DFT results

| Formula | Space group | Method | Result |
|---|---|---|---|
| AgAuBr6K | P1, No. 1 | HSE | sizes of the largest moments within atomic spheres (Ag) 0.30 μB; sizes of the largest moments within atomic spheres (Br) 0.18 μB |
| ordered Mg0.5Cd0.5CoF4 | Cmmm, No. 65 | HSE | sizes of the largest moments within atomic spheres (Co) 2.65 μB |